DFT results

At the rev-vdW-DF2 level, Ru(C6H6)* dissociation to Ru* + C6H6* over Al/Ru-terminated RuAl(110) shows a TS Ru···C distance (bond cleavage) of 2.87 Å, a ν_imag of the transition state (magnitude, slab frozen) of 143 cm⁻¹, a Bader charge on the adsorbate in the transition state (net) of -1.39 e and a zero-point energy contribution to the forward activation barrier of -0.09 eV.